DFT results

The (0001) face of dolomite-type SrSn(BO3)2 (outermost layer half a plane of Sr, subsurface BO3) was studied in r²SCAN, where its out-of-plane displacement of outer strontium atoms (positive away from the slab centre) equals -0.56 angstrom.

The (010) face of HoCoGe2 (Cmcm, no. 63) (outermost layer Ge, subsurface Ho) was studied in r²SCAN, where its out-of-plane displacement of outer germanium atoms (positive away from the slab centre) equals -0.06 angstrom.

Within r²SCAN, the (101) face of BaCuTeF (P4/nmm, no. 129) (outermost layer Te, subsurface CuF) is found to have an out-of-plane displacement of outer tellurium atoms (positive away from the slab centre) of 0.05 angstrom.

Within r²SCAN, the (110) surface of Mg3V2Al18 (Fd-3m) (ending in 1.5 Al (out of 5 Al) over half a plane of MgV, 2 Al, 3.5 Al (out of 5 Al) and Mg2VAl4) is found to have an out-of-plane displacement of outer aluminum atoms (positive away from the slab centre) of -0.19 angstrom.

Within r2SCAN+U, the (10-1) face of BaMn3(P2O7)2 (P2_1/c, no. 14) (outermost layer half a plane of O, subsurface Mn, half a plane of O, half a plane of O, P, half a plane of O and O) is found to have an out-of-plane displacement of outer oxygen atoms (positive away from the slab centre) of 0.08 angstrom.

The (100) face of La4PtTe2S (P2/m, no. 10) (outermost layer half a plane of TeS, subsurface La) was studied in r2SCAN+rVV10, where its out-of-plane displacement of outer tellurium atoms (positive away from the slab centre) equals 0.02 angstrom and its out-of-plane displacement of outer sulfur atoms (positive away from the slab centre) equals -0.30 angstrom.

Within r²SCAN, the (010) face of α'-strontium orthosilicate (outermost layer O, subsurface Sr2SiO2) is found to have an out-of-plane displacement of outer oxygen atoms (positive away from the slab centre) of -0.07 angstrom.

The (11-20) face of MgCr6P4 (P-6m2, no. 187) (outermost layer P, subsurface 2 Cr) was studied in r²SCAN, where its out-of-plane displacement of outer phosphorus atoms (positive away from the slab centre) equals 0.03 angstrom.